Task: estimate the r2SCAN+rVV10 result for ScLiTe2 [P-3m1].
Answer: lowest directional κ_L at 300 K (r2SCAN, phonon BTE) 1.40 W/(m·K), fraction of the phonon thermal conductivity carried by interband tunneling at 300 K (r2SCAN BTE) 4 %, average frequency-normalised phonon linewidth at 300 K (Boltzmann transport, r2SCAN) 5.5 %, lattice thermal conductivity anisotropy ratio κ_max/κ_min at 300 K (BTE, r2SCAN) 2.41, phonon mean free path at which the normalized cumulative κ_L reaches 0.5 (BTE with r2SCAN, T = 300 K) 18.3 nm and isotopically pure average lattice thermal conductivity at 300 K (r2SCAN, BTE) 2.76 W/(m·K)

Task: estimate the r2SCAN+rVV10 result for BaLiSb [P63/mmc].
Answer: lowest directional κ_L at 300 K (r2SCAN, phonon BTE) 3.49 W/(m·K), fraction of the phonon thermal conductivity carried by interband tunneling at 300 K (r2SCAN BTE) 1 %, average frequency-normalised phonon linewidth at 300 K (Boltzmann transport, r2SCAN) 0.8 %, lattice thermal conductivity anisotropy ratio κ_max/κ_min at 300 K (BTE, r2SCAN) 1.11, phonon mean free path at which the normalized cumulative κ_L reaches 0.5 (BTE with r2SCAN, T = 300 K) 25.4 nm and isotopically pure average lattice thermal conductivity at 300 K (r2SCAN, BTE) 3.85 W/(m·K)

Q: What does r2SCAN+rVV10 give for alpha-zirconium nitride chloride [Pmmn]?
A: The lowest directional κ_L at 300 K (r2SCAN, phonon BTE) is 1.20 W/(m·K), the average frequency-normalised phonon linewidth at 300 K (Boltzmann transport, r2SCAN) is 1.7 %, the lattice thermal conductivity anisotropy κ_max/κ_min at 300 K (dispersion-corrected r2SCAN) is 16.2, the phonon mean free path at which the normalized cumulative κ_L reaches 0.5 (BTE with r2SCAN, T = 300 K) is 27.9 nm, the isotopically pure average lattice thermal conductivity at 300 K (r2SCAN, BTE) is 11.59 W/(m·K) and the largest principal value of the lattice thermal conductivity tensor at 300 K from r²SCAN with van der Waals interactions is 19.4 W/(m·K).

Q: What does r2SCAN+rVV10 give for ZnPo (zinc polonide) [F-43m]?
A: The lowest directional κ_L at 300 K (r2SCAN, phonon BTE) is 10.64 W/(m·K), the average frequency-normalised phonon linewidth at 300 K (Boltzmann transport, r2SCAN) is 1.0 %, the lattice thermal conductivity anisotropy ratio κ_max/κ_min at 300 K (BTE, r2SCAN) is 1.00, the phonon mean free path at which the normalized cumulative κ_L reaches 0.5 (BTE with r2SCAN, T = 300 K) is 214.0 nm, the isotopically pure average lattice thermal conductivity at 300 K (r2SCAN, BTE) is 10.80 W/(m·K) and the r2SCAN Boltzmann-transport lattice thermal conductivity κ_l along the best-conducting direction at 300 K is 10.64 W/(m·K).

Task: estimate the r2SCAN+rVV10 result for PtI3 (platinum triiodide) [C2/c].
Answer: lowest directional κ_L at 300 K (r2SCAN, phonon BTE) 0.50 W/(m·K), relative coherence contribution to the lattice thermal conductivity at 300 K (dispersion-corrected r2SCAN) 10 %, mean relative phonon linewidth at 300 K (dispersion-corrected r2SCAN) 2.1 %, lattice thermal conductivity anisotropy ratio κ_max/κ_min at 300 K (BTE, r2SCAN) 2.15, phonon mean free path at which the normalized cumulative κ_L reaches 0.5 (BTE with r2SCAN, T = 300 K) 14.4 nm and isotopically pure average lattice thermal conductivity at 300 K (r2SCAN, BTE) 0.72 W/(m·K)

Q: What does r2SCAN+U give for NiZnF6 [R-3]?
A: The lowest directional κ_L at 300 K (r2SCAN, phonon BTE) is 5.73 W/(m·K), the lattice thermal conductivity anisotropy ratio κ_max/κ_min at 300 K (BTE, r2SCAN) is 1.39, the mean phonon Γ/ω (r2SCAN, 300 K) is 2.6 %, the r2SCAN Boltzmann-transport lattice thermal conductivity κ_l along the best-conducting direction at 300 K is 7.97 W/(m·K), the phonon mean free path at which the normalized cumulative κ_L reaches 0.5 (BTE with r2SCAN, T = 300 K) is 23.7 nm and the isotopically pure average lattice thermal conductivity at 300 K (r2SCAN, BTE) is 6.52 W/(m·K).

Q: What does r2SCAN+D4 give for La2GeI2 [R-3m]?
A: The lowest directional κ_L at 300 K (r2SCAN, phonon BTE) is 0.62 W/(m·K), the fraction of the phonon thermal conductivity carried by interband tunneling at 300 K (r2SCAN BTE) is 2 %, the mean relative phonon linewidth at 300 K (dispersion-corrected r2SCAN) is 1.2 %, the lattice thermal conductivity anisotropy κ_max/κ_min at 300 K (dispersion-corrected r2SCAN) is 7.5, the phonon mean free path at which the normalized cumulative κ_L reaches 0.5 (BTE with r2SCAN, T = 300 K) is 39.3 nm and the isotopically pure average lattice thermal conductivity at 300 K (r2SCAN, BTE) is 3.32 W/(m·K).